DFT results

At the r²SCAN level, tetragonal CaLaPd5Si2 (P4/mmm, tetragonal) shows a plasma frequency of 3.96 eV, a root-mean-square Fermi velocity of 5.11 ×10⁵ m/s, a ρ·λ of 17.4 ×10⁻¹⁶ Ω m², a minimum plasma frequency of 3.44 eV, a largest principal plasma frequency of 4.19 eV and a product of resistivity and electron mean free path along the most favourable axis of 15.4 ×10⁻¹⁶ Ω m².
According to r²SCAN, monoclinic Ni3PtCu (C2/m, monoclinic) has a volume per atom of 11.9 Å³/atom.
According to r²SCAN, orthorhombic La2MgIr2Al (Ibam, orthorhombic) has an imaginary part of the interband dielectric function at 3 eV of 15 and an imaginary part of the interband dielectric function at 5 eV of 8.5.
At the r²SCAN level, full-Heusler Fe2TiSi shows a closest Fe–Si contact distance of 2.44 Å and a closest Fe–Ti contact distance of 2.44 Å.
At the r²SCAN level, tetragonal Zr2FeIr (P4/mmm, tetragonal) shows an imaginary part of the interband dielectric function at 0.5 eV of 65, an imaginary part of the interband dielectric function at 0.75 eV of 45, an imaginary part of the interband dielectric function at 1 eV of 34, an imaginary part of the interband dielectric function at 1.25 eV of 27, an imaginary part of the interband dielectric function at 1.5 eV of 23 and an imaginary part of the interband dielectric function at 2 eV of 18.
According to r²SCAN, tetragonal Ta3Nb2Au (P4/mmm, tetragonal) has a volume per atom of 17.9 Å³/atom.
According to r2SCAN+U, tetragonal BaYCoMnO5 (P4mm, tetragonal) has a magnetic moment of 0.17 μB per atom.
At the r²SCAN level, tetragonal HfPd2Bi (P4/mmm, tetragonal) shows a density of states at the Fermi level with spin-orbit coupling of 0.34 per eV per atom.